| crystal | symmetry | system | theory | remark | result |
|---|---|---|---|---|---|
| CH₄ adsorbed on Ru(0001) already carrying 5.9 I adatoms per square nanometre | - | slab area 1.02 × 10⁻¹⁴ cm² per cell | optB88-vdW//rev-vdW-DF2 | the same calculation in rev-vdW-DF2 missed its lab check on clean surfaces | adsorption energy (negative if bound) -0.29 eV; change in adsorption energy from the clean surface (positive if weaker) -0.13 eV |
| polar orthorhombic (Pca21) ZrO2 with Yb on 12.5% of the cation sites and compensating vacancies on 3.12% of the O sites | - | stress-free, one quasi-random Zr28Yb4O62 cell, single domain, axis 1 the long one and 3 along the polarization as counted from fluorite | r2SCAN+rVV10 | not checked against measurements; functionals disagree widely | piezoelectric constant d33,f of a clamped film (along c) -2.79 pm/V |
| (0001) graphite surface | - | one impact of a neutral 14 eV Ar atom, target at 0 K, bombarded at 60° to the normal, line of incidence 1.80 and 0.95 Å from two C atoms in the top surface plane, when the incident particle experiences the largest force | DFT-r2SCAN | not checked against measurements; one trajectory, not a mean | potential energy (relative to the slab at rest and the projectile far away) 2.98 eV |
| amorphous-phase InGaZnO₄ | - | O atom (bonded to 2 Ga and 1 Zn; 2.82 Å from the defect) (the lower in coupling of 2 such) at an O vacancy holding one H (charge -1; as H on metal; the missing O was bonded to 2 Ga and 1 Zn; nearest metals Ga at 1.6 Å, Zn at 1.6 Å, Ga at 1.9 Å, Zn at 3.6 Å and Ga at 3.8 Å) | DFT-r2SCAN | such values missed their lab check; a learned potential made the glass; metals trap two of the electrons, and in HSE06 such forms are almost never as stable as charge +1; includes a lasting rearrangement of the glass; the sign means little, as η is near 1 | quadrupole coupling C_Q of ¹⁷O -3.36 MHz; field-gradient asymmetry η 0.99 |
| gaseous AsH(vinyl)⁻ | - | singlet, anion of: hydrido(vinyl)arsenic | ωB97X-D3(BJ) | - | Hirshfeld charge on the As atom -0.50 e; Hirshfeld charge on the lone H on the central As -0.08 e; Hirshfeld charge on the vinyl ligand -0.42 e |
| amorphous Si₃N₄ surface with 4.3 NH₂ nm⁻² and 4.3 NH nm⁻² | - | H2O adsorbed on a full inhibitor layer of benzenethiol (bound by PhSH + NH2* → C6H5S* + NH3; 3.4 per nm²), 1.16 nm² of surface per supercell | optB88-vdW//r2SCAN+rVV10 | r2SCAN+rVV10 missed its lab check on layers' densities and losses; one patch of a glass that a learned potential made; the slab has a lower form | molecular adsorption energy (negative if bound) -0.32 eV |
| monoclinic HfO2 | P21/c | interstitial Co, net spin 1 μB at charge 0 and 0 μB at charge -1 | HISS | a lower electronic state was found; such values missed their lab check | vertical photoionization energy (electron release from charge -1) 1.57 eV |
| single Rh adatom on the Rh_0.75Sn_0.25 surface alloy on Rh(111) (alloyed in the top layer only) | - | - | r2SCAN+rVV10 | not checked against measurements; the slab's magnetism may be an artefact; the added element's arrangement is assumed | hopping diffusion barrier in the easiest direction 0.289 eV |
| MoCl₃ adsorbed on Si-terminated t-MoSi₂(112) | - | - | detailed balance with unit sticking on optB88-vdW//rev-vdW-DF2 | the same calculation in rev-vdW-DF2 missed its lab check on binding energies; some starts fell apart, so it may be short-lived | log10 of the desorption rate constant in s⁻¹ (200 °C) -30.9; log10 of the desorption rate constant in s⁻¹ (300 °C) -22.3; log10 of the desorption rate constant in s⁻¹ (400 °C) -16.4 |
| hydrogenated amorphous silicon carbonitride (SiCN:H) with 39% H (modelled as Si36N22C28H54) | - | reaction Si-C + H2S → Si-SH + H-C of one molecule with one Si-C bond, at one 1.84 Å bond picked as typical, with the attacked Si bonded to 2 N and 2 C, and the leaving C to 2 H and 2 Si at angles of 106°, 113° and 114° to the bond, at the transition state | r2SCAN+rVV10 | the glass is a bond-switching model | Bader charge of the attacked Si 2.87 e; Bader charge of the leaving C -1.21 e; Bader charge of the molecule's S -0.50 e; Bader charge of the transferred H 0.10 e |
| free-standing (101) slab of polar orthorhombic (Pca21) Hf₀.₅Zr₀.₅O₂ with 8 cation layers | - | polar axis c, Hf and Zr in alternate planes, at -3% biaxial strain, bare, faces named by its polarization as cut | r2SCAN on r2SCAN+rVV10 geometries | not checked against measurements; the film left that phase as it relaxed, and what it became depends on the search | excess energy per surface area (mean of both faces, relative to the equally strained crystal) 1.770 J/m²; energy relative to the bulk monoclinic (P21/c) phase without strain 623.4 meV per cation; vacuum level at the polarization's positive face minus that at its negative face -0.18 eV |
| the aqueous cleavage of the Si-O bond of SiF3-OSiH3 (a cluster model of SiO2) by water (helped by F⁻) | - | 3 further explicit waters, etchant at 1 mol/L, associative path | ωB97M-V/SMD//B3LYP-D4 | this method missed its lab check | Gibbs energy of the reactant complex relative to the separated reactants (25 °C) 29.4 kJ/mol; Gibbs energy of the first intermediate relative to the separated reactants (adduct, 25 °C) -35.5 kJ/mol; Gibbs energy of the second transition state relative to the separated reactants (Si-O forms, 25 °C) -21.0 kJ/mol; Gibbs energy of the second intermediate relative to the separated reactants (adduct, 25 °C) -37.5 kJ/mol; Gibbs energy of the third intermediate relative to the separated reactants (adduct, 25 °C) 0.0 kJ/mol; Gibbs energy of the fourth transition state relative to the separated reactants (Si-F breaks and H transfer, 25 °C) 17.6 kJ/mol |